DFT results

- WTe₂ (R3̄m, no. 166): r2SCAN+rVV10 shear modulus 23 GPa, Young's modulus 59 GPa; vs experiment: WTe2 (Pmn21): Young's modulus = 149.1 GPa (monolayer)
- V₂Mo₃O₁₄ (P1, no. 1): r2SCAN+U shear modulus 44 GPa, Young's modulus 101 GPa
- NF₃ (P6₃mc, no. 186): r2SCAN+rVV10 shear modulus 4 GPa, Young's modulus 10 GPa
- Cu₂TaNbO₆ (C2/m, no. 12): r2SCAN+U shear modulus 29 GPa, Young's modulus 75 GPa
- Li2BaGeS4 (I-42m): DFT-r2SCAN shear modulus 23 GPa, Young's modulus 58 GPa
- FeMoO₃ (C2/m, no. 12): r2SCAN+U shear modulus 51 GPa, Young's modulus 137 GPa
- GaAlN₂ (Pna2₁, no. 33): r2SCAN+rVV10 shear modulus 122 GPa, Young's modulus 306 GPa
- SrCaCuSi (R3m): r2SCAN+rVV10 shear modulus 15 GPa, Young's modulus 38 GPa
- Ti₆Si₂C (P6̄2m, no. 189): DFT-r2SCAN shear modulus 120 GPa, Young's modulus 292 GPa
- HgHfF6 (R-3): DFT-r2SCAN shear modulus 10 GPa, Young's modulus 22 GPa
- Pd₃Pb₂Sb (P6₃/mmc, no. 194): DFT-PBEsol shear modulus 25 GPa, Young's modulus 69 GPa
- rocksalt YSb: DFT-r2SCAN shear modulus 40 GPa, Young's modulus 100 GPa